DFT results

formula; system; method; remark; largest step barrier relative to a minimum on the path [eV]
a-WO3 with 4.1 OH/nm² (W native oxide model); reaction O-H* + Ru(PhEt)(Et-chd) → O-Ru(Et-chd)(PhEt·H)* (Ru(PhEt)(Et-chd) = (1-ethyl-1,4-cyclohexadiene)(ethylbenzene)ruthenium), slab cell with a surface area of 1.46 nm²; HSE06-D3(BJ)//r²SCAN+rVV10; "r2SCAN+rVV10 missed its lab check on barriers; a lower path may exist; one patch of a glass that a learned potential made"; 1.18
bare Ru(0001); "reaction C3H8ClSi* + H2O → SiMe3Cl + OH* at a full inhibitor layer of chlorotrimethylsilane (bound by SiMe3Cl → SiC3H8Cl* + ½ H2; 1.9 per nm²), 1.57 nm² cell"; rev-vdW-DF2//r²SCAN+rVV10; "r2SCAN+rVV10 missed its lab check on layers' densities and losses; a barrierless path may exist; other bonds change too; some of the layer's molecules broke further as it was packed; the reference surface relaxed to a lower form; the surface rearranged as it relaxed"; 0.60